Calculated properties

## SrCdGeTe4 [P-42m], (100) surface, 21.0 Å film
PBEsol+D3 results
E$_{vac}$ − E$_{CBM}$: 5.08 eV

## Sr2Ca2SiGe [Pmn21], (100) surface, 7.4 Å film
LDA results
E$_{vac}$ − E$_{CBM}$: 3.19 eV